First-principles data

We ran HSE06 hybrid DFT on Cd substituting for La in Ba2LaTaO6 [R-3] (1 in 4) and found that its computed largest gap near EF is 4.461 eV and its largest on-site spin moment is 0.110 μ_B. When a neutral Al monovacancy (V_Al) (site 4 of 5) in monoclinic ordered In0.125Al0.875N [Cm] (32-atom host supercell) is calculated with DD-r2SCANH (remark: doubtful: the moment doesn't fit the electron count, so bands are partly filled on this k-mesh), the computed largest gap near EF is 1.447 eV, the computed ε(lowest unoccupied) − ε(highest occupied) is 0.000 eV, the net magnetic moment of the simulation cell (spin only) is 1.5 μ_B and the largest on-site spin moment is 0.582 μ_B. We ran optB88-vdW on the (11-20) surface of Hf2TaC2N [P3m1] (9.6 Å film) (remark: doubtful: it includes the strain energy of another functional's geometry) and found that its specific surface energy is 3.45 J m-2. When a neutral Au vacancy in Mg2Au2Ag [P4/mbm] (30-atom cell, from the pure elements) is calculated with DFT-LDA (remark: doubtful: it includes the strain energy of another functional's geometry), the defect formation energy is 1.17 eV.